First-principles data

Zr₃Pt₂CuIn₂Sb (102) surface (I4̄m2, #119) | r²SCAN (remark: may be polar) | E_surf: 1.70 J m⁻²
Y2Zn3 (Cmcm), (170) surface | r²SCAN | E_surf: 1.14 J m⁻²
Lu₂₇In₇ZrN₃₅ (011̄5) surface (R3, #146) | r²SCAN | E_surf: 2.13 J m⁻²
Ta2FeOsAl2 (P4/mmm), (102) surface | r²SCAN | E_surf: 2.24 J m⁻²
B2 CoAl (210) surface (Pm3̄m, #221) | r²SCAN | E_surf: 2.67 J m⁻²
NiPtZn₂ (110) surface (P4/mmm, #123), spin-paired calculation | r²SCAN | E_surf: 1.78 J m⁻²
GeB₄O₇ (010) surface (Pmn2₁, #31) | r²SCAN | E_surf: 0.52 J m⁻²
AcGe3 (I4/mmm), (101) surface | r²SCAN | E_surf: 0.71 J m⁻²
HfTaSe₄ (001) surface (P2/m, #10) | r2SCAN+D4 | E_surf: 0.14 J m⁻²
Mo₃IrPtB₃ (0001) surface (R3m, #160) | r²SCAN | E_surf: 1.63 J m⁻²
CrB-type ZrAl (021) surface (Cmcm, #63) | r²SCAN | E_surf: 1.94 J m⁻²
HgSn7S8 (Pmc21), (110) surface | r2SCAN+rVV10 | E_surf: 0.43 J m⁻²
CsLuO₂ (0001) surface (P6₃/mmc, #194) | r²SCAN (remark: may be polar) | E_surf: 1.82 J m⁻²
LiPb3SiSe4Cl3 (P63), (10-10) surface | r²SCAN | E_surf: 0.21 J m⁻²
LiZn₁₀GaGe₈Se₁₆S₁₂ (101̄) surface (C2, #5) | r2SCAN+rVV10 | E_surf: 0.54 J m⁻²
hexagonal InGaO₃ (213̄0) surface | r²SCAN | E_surf: 1.36 J m⁻²
Rb₁₃K₄CuC₁₈O₁₈N₁₈ (201̄) surface (C2, #5) | r²SCAN | E_surf: 0.27 J m⁻²
Ti3VIr2O (Fd-3m), (111) surface | PBEsol | E_surf: 2.51 J m⁻²
CoV3N4 (P63/mmc), (10-18) surface | r²SCAN | E_surf: 2.62 J m⁻²
Pb₃Ir₂S₃ (011̄2) surface (R3̄, #148) | r2SCAN+rVV10 | E_surf: 0.93 J m⁻²
GdIn17Ga18As36 (P-4m2), (100) surface | r2SCAN+rVV10 | E_surf: 0.73 J m⁻²
pyrochlore Hg₂Nb₂O₇ (111) surface | r²SCAN | E_surf: 0.96 J m⁻²
Ge₂TeS₃ (103) surface (I4̄, #82) | r²SCAN (remark: perhaps lowered by a distortion) | E_surf: 0.40 J m⁻²
CdAl₂S₄ (110) surface (I4̄2m, #121) | r2SCAN+rVV10 | E_surf: 0.71 J m⁻²
PbSiC₂ (202̄1) surface (P3m1, #156) | r²SCAN (remark: may be polar) | E_surf: 0.57 J m⁻²
CaO₂ (111) surface (C2/c, #15) | r²SCAN | E_surf: 0.75 J m⁻²
Pt2Ga (Fm-3m), (210) surface | r²SCAN | E_surf: 1.49 J m⁻²
Li4MgGa2SnO8 (C2/m), (010) surface | r²SCAN | E_surf: 1.67 J m⁻²
Sc₂Mg₃Pb₃ (101̄2) surface (P6₃/mcm, #193) | r²SCAN | E_surf: 0.65 J m⁻²
HgAu2O(CO3) (P1), (110) surface | r2SCAN+rVV10 (remark: may be polar) | E_surf: 0.50 J m⁻²
Ni₁₂Ge₄SiTe₇ (0001) surface (R3m, #160), spin-paired calculation | r²SCAN | E_surf: 0.07 J m⁻²
Ni₃Al₄O₉ (101̄) surface (Cm, #8) | r²SCAN (remark: may be polar) | E_surf: 1.49 J m⁻²